{"formula": "rhombohedral Sb2S2Te", "sg": "R3m", "xc": "DD-RSH-CAM", "calculated minimum direct band gap [eV]": 0.786}